With r2SCAN meta-GGA, we obtain for the (111) planar fault of intrinsic type in a random face-centered cubic Al0.917Zn0.083 alloy (segregation not included) (remark: this method missed its lab check) a fault energy of 187 mJ/m².

Calculations on W on Mo's site beside a vacancy of S in free-standing monolayer 2H-MoS2 with HSE06 hybrid DFT yield a most stable charge with Fermi level in mid gap of 0.00 e, a highest stable charge of 0.00 e and a lowest stable charge of -1 e.

Calculations on RhCp(CO)2 adsorbed on Rh(111) with optB88-vdW//rev-vdW-DF2 (remark: the same calculation in rev-vdW-DF2 missed its lab check on binding energies) yield a harmonic free energy of adsorption at 10 Pa (200 °C) of -1.78 eV, a harmonic free energy of adsorption at 10 Pa (300 °C) of -1.49 eV and a harmonic free energy of adsorption at 10 Pa (400 °C) of -1.21 eV.

Calculations on Mg4Ir7As6 [Im-3m] (r2SCAN structure) with HSE06 + Boltzmann transport with a constant mean free path (remark: not checked against measurements) yield a transverse orbital magnetoresistance Δρ/ρ (averaged over three axes, with field times mean free path at 100 T nm) of 2.1 %, a transverse orbital magnetoresistance Δρ/ρ (averaged over three axes, with field times mean free path at 1000 T nm) of 35 %, a longitudinal orbital magnetoresistance Δρ/ρ (averaged over three axes, with field times mean free path at 100 T nm) of 0.94 % and a longitudinal orbital magnetoresistance Δρ/ρ (averaged over three axes, with field times mean free path at 1000 T nm) of 11 %.